Computed values

tetragonal AgRuZrSc (P4mm, no. 99), (110) surface plane, 6.7 Å slab | HSEsol+SOC | theoretical band gap 0.00 eV
trigonal niobium digermanide (P3₂12, no. 153), vanadium-on-Nb substitution, site fraction 1/9 | vdW-DF3-opt1 (remark: doubtful: it includes the strain energy of another functional's geometry) | substitution energy 0.69 eV
Hf2Ge (I4/mcm), (100) surface, 9.8 Å film | PBEsol | work function 3.17 eV
tetragonal In₅NP₄ (I4̄, no. 82) | r2SCAN | lattice constant a 9.027 Å | lattice constant c 5.722 Å
monoclinic Pb₂RuCaO₆ (P2₁/c, no. 14) | r2SCAN | density 7.888 g/cm³ | mean distance to the nearest neighbour 2.065 Å | lattice constant a 5.675 Å | lattice constant b 5.917 Å | lattice constant c 9.916 Å | β of the conventional cell 124.5 °
In₂RhBa, (001) slab, ca. 8 Å thick, outermost indium exchanged for gallium | HSE06 | theoretical band gap 0.00 eV
orthorhombic ordered W₀.₆Mo₀.₄ (Fmmm, no. 69), (010) surface plane, 8.9 Å slab | optB88-vdW (remark: doubtful: it includes the strain energy of another functional's geometry) | surface energy 3.25 J/m²
monoclinic AuAg₂K₃As₂ (C2/m, no. 12) | PBEsol | longitudinal speed of sound in a polycrystal 2.864 km/s | transverse speed of sound in a polycrystal 1.511 km/s | elastic Debye temperature 168.2 K